Simulation summary

| Compound | Symmetry | Case | Functional | Remark | Result | lab value |
|---|---|---|---|---|---|---|
| N-N bond scission in adsorbed N2 to give 2 N* on Mo(321) | - | - | optB88-vdW//rev-vdW-DF2 | not checked against measurements | Δ_rE for separately adsorbed species -1.53 eV | - |
| an antiparallel bilayer of SnSe2 on ZrSe2 midway between AbC AcB and AbC BaC stacking | - | sites lettered from the bottom, anions in capitals, strained to a common lattice | optB86b-vdW | not checked against measurements; sensitive to the choice of valence shells | energy referenced to the AbC AcB stacking order 22.18 meV per unit cell; interlayer spacing d (between the facing atomic planes) 3.138 Å | - |
| Cd3In | Pm-3m, No. 221 | - | PBEsol + Boltzmann transport | the same calculation in r2SCAN missed its lab check; the lattice has imaginary phonons at 295 K in one or more functionals | resistivity due to electron-phonon scattering at 295 K 7.87 μΩ cm; resistivity due to electron-phonon scattering at 373 K 9.99 μΩ cm; resistivity due to electron-phonon scattering at 673 K 18.2 μΩ cm | - |
| the gas-phase dissociative electron attachment e⁻ + CoS2 → CoS⁻ + S | - | - | PBE0-D3(BJ)//ωB97X-D3(BJ) | not checked against measurements; a ground state's spin is unsure | thermochemical onset at 0 K 1.04 eV | - |
| wurtzite GaN | P63mc | Ti on Ga's site, charge 0, spin 1/2, about Cs symmetry, nucleus: Ga with 4 N at 1.94 to 1.96 Å, 3.23 Å from the atom with the most spin, mean of 2 alike | DD-PBE0 on HSE06 geometries | - | ∫(ρ↑ − ρ↓) dV over the atom's Voronoi cell 0.007 electrons | - |
| a-InGaZnO4 obtained at a quenching rate of 270 K ps⁻¹ | - | O atom (bonded to 3 In at 2.09 to 2.23 Å), defect-free, melt-quenched sample 4 | r2SCAN | such values missed their lab check; a learned potential made the glass | ¹⁷O quadrupole coupling constant (C_Q) 3.67 MHz; EFG asymmetry parameter η 0.29 | - |
| elementary step Si(CH3)2* + * → SiCH3* + CH3* on Ni(111) | - | - | optB88-vdW//rev-vdW-DF2 | not checked against measurements | Δ_rE for separately adsorbed species -0.02 eV | - |
| WOI3 adspecies on the Si termination of tetragonal WSi2(112) | - | - | optB88-vdW//rev-vdW-DF2 | the same calculation in rev-vdW-DF2 missed its lab check on binding energies; the surface itself rearranges; some starts fell apart, so it may be short-lived | ΔG_ads (harmonic approximation, 200 °C, 10 Pa) -2.08 eV; ΔG_ads (harmonic approximation, 300 °C, 10 Pa) -1.77 eV; ΔG_ads (harmonic approximation, 400 °C, 10 Pa) -1.45 eV | - |
| amorphous Ga2O3 | - | O atom (bonded to 3 Ga at 1.80 to 1.91 Å), defect-free, quenched sample 4 | r2SCAN with semicore states | such values missed their lab check; a learned potential made the glass | ¹⁷O quadrupole coupling constant (C_Q) 5.15 MHz | - |
| H interstitial near the SiO2/GaN(1-100) interface | - | 5.7 Å into the GaN from interface 1, bonded to 1 Ga + 1 N at charge +1, bonded to 3 Ga at charge -1 | HSE06 | one site in one model; this method missed its lab check; includes rebonding | total mass-weighted displacement, +1/-1 7.2 amu^½ Å | - |
| adsorbed Cu monomer on Rh(111) stretched biaxially by 3% | - | - | PBEsol | - | nearest Rh neighbor distance in the transition-state geometry of the most favorable hop 2.39 Å; elevation above the unadsorbed surface's outermost atom at the activated state of the easiest hop 1.86 Å; Bader charge at the transition state of the lowest-barrier hop 0.16 e; unsigned Hirshfeld spin moment of the adatom in the transition state for the easiest hop 0.00 Bohr magnetons | - |
| HfO2(-111) (monoclinic, clean surface) | - | ordered monolayer of the sulfonic acid C18H38O3S (R-SO3H → RSO3* + H*, R = octadecyl, H* on a surface anion) | optB88-vdW on rev-vdW-DF2 geometries | this kind of calculation missed its lab check | grafting density σ with the lower energy per molecule (tested at 2.29 and 4.58) 2.29 molecules/nm² | - |
| wurtzite CdS | P63mc | As on S's site | HSE06 | not checked against measurements | (+1/+3) thermodynamic transition level above the valence band edge 0.48 eV; (+1/+3) thermodynamic transition level below the conduction band edge 1.75 eV; (0/+1) thermodynamic transition level above the valence band edge 0.54 eV; donor ionization energy (0/+1) 1.68 eV; acceptor ionization energy (−1/0) 1.01 eV; (−1/0) thermodynamic transition level below the conduction band edge 1.22 eV | CdS (P63mc): defect level above the valence band 750 meV, or 0.75 eV (for As, acceptor) |
| a-HfF4 | - | reaction Hf* + 4 F* + 3 C2H6(g) → Hf vacancy + HfF(C2H5)3(g) + 3 HF(g) at a top Hf atom (originally bonded to 6 F), surface unit cell of 1.39 nm² | RPBE//r2SCAN+rVV10 | r2SCAN+rVV10 missed its lab check on which materials etch; one site of one small amorphous model | overall reaction energy, normalized per atom removed 8.19 eV | - |
| clean Si-Co-Si trilayer-terminated CoSi2(111) | - | S atom (in OS; bonded to O, and to Co and Si of the surface) of reacted SOCl2 (split into OS (on Co and Si) and 2 × Cl (on Co and Si)), adsorbed at an areal density of 0.91/nm² | PBEsol ΔSCF on r2SCAN+rVV10 geometries | its lab check passed, but had no case like this; other products may be lower | sulfur 2p3/2 electron binding energy below the Fermi level after calibration against a single experimental peak 163.08 eV | - |
| gaseous GaCl2(StBu) | - | name: (tert-butanethiolato)dichlorogallium | ωB97M-V without VV10//ωB97X-D3(BJ) | not checked against measurements | orientationally averaged static electronic polarizability 19.0 Å^3 | - |
| W on Al's site in a stack of amorphous Al2O3 between W(110) electrodes with 6.2 more O per nm² | - | site 2.4 Å from the electrode's outer plane (interface 1), 4 O neighbours, 8.8×10¹³ /cm² | LAK | one site in one model; includes another atom's leaving its site; not checked against measurements | formation energy at the electrode's Fermi level (against bcc W and fcc Al) 5.34 eV | - |
| a-Al2O3 (7.2 OH/nm²) | - | inhibitor layer of butylsilane (bound by SiH3(nBu) + H* → SiC4H11* + H2), 1.11 nm² surface unit cell, packing density 0.9 molecules/nm² | r2SCAN+rVV10 | one patch of a glass that a learned potential made; sensitive to the site; the slab has a lower form | mean interatomic distance of the Si-O bonds to the surface 1.61 Å; mean net Bader charge of the largest adsorbed fragment per molecule 0.83 e; dipole moment change per cell with respect to the uninhibited surface (positive end outward = positive) 0.06 e Å | - |
| SiCl2I2(a) → SiClI2(a) + Cl(a) on the Si-terminated (111) face of NiSi2 | - | - | r2SCAN+rVV10//rev-vdW-DF2 | not checked against measurements | Δ_rE for separately adsorbed species -1.28 eV | - |
| YNiSi3 | Cmmm, No. 65 | DFT-r2SCAN optimised structure, a_0 < c_0 < b_0 | PBEsol + Boltzmann transport with a constant mean free path | not checked against measurements | transverse Lorentz-force magnetoresistance Δρ/ρ (mean over three axes, B × MFP = 100 T nm) 2.3 %; transverse Lorentz-force magnetoresistance Δρ/ρ (mean over three axes, B × MFP = 1000 T nm) 57 %; orbital contribution to the longitudinal magnetoresistance at Bλ = 100 T nm, averaged over x, y and z 0.96 %; orbital contribution to the longitudinal magnetoresistance at Bλ = 1000 T nm, averaged over x, y and z 19 % | - |
| TiO2 with a rutile-type crystal structure | - | film orientation: (101), strain: 25% of the misfit to SnO2, space group: P1 | DD-PBE0 on r2SCAN+rVV10 geometries | not checked against measurements; its symmetry isn't settled | theoretical band gap 3.04 eV | - |
| homogeneous gas reaction MoF5 + CH3 → MoF4 + CH3F (abstraction route) | - | - | ωB97X-D3(BJ) | - | first reactant's reacting Mo–F bond length 1.81 Å; Mayer bond order of the reacting Mo-F bond in the first reactant 0.96; first reactant's Hirshfeld charge on molybdenum 1.08 e | - |
| aqueous cleavage of the Si-Si bond of SiH2(OH)-SiH2PH2 (a cluster model of phosphorus-doped silicon) by water | - | direct reaction in pure water with 3 more waters included explicitly, no intermediate adduct | ωB97M-V/SMD//B3LYP-D4 | this method missed its lab check | E_elec(RC) rel. to isolated reactants -26.4 kJ/mol; electronic energy of the first transition state relative to the separated reactants (Si-O forms, Si-Si breaks and H transfer) 54.4 kJ/mol; ΔE_el(INT, bond cleaved, new group on the central atom) vs. separated reactants 30.9 kJ/mol; electronic energy ΔE of the second TS (transfer of H) measured from the separated reactants 45.5 kJ/mol; electronic energy of the product complex relative to the isolated reactants -129.1 kJ/mol | - |
| the gas-phase silylation Ni(acac)2 + Si2H6 → Ni(SiH3)(acac) + SiH3OC(CH3)(CHC(CH3)(O)) | - | acac: acetylacetonate | r2SCAN-D4//ωB97X-D3(BJ) | not checked against measurements; the saddle lies below the separated products; a ground state's spin is unsure | Δ‡H at 298 K (triplet PES, referenced to separated reactants) 73.4 kJ/mol | - |